Simulation summary

## BiAsSe (Pnma), (110) surface, 7.0 Å film
mBEEF results
remark: doubtful: it includes the strain energy of another functional's geometry
surface energy σ: 0.26 J/m²

## Pt2Au (P-3m1, no. 164), (0001) facet, slab thickness = 20.9 Å
r2SCAN+SOC results
surface energy σ: 1.51 J/m²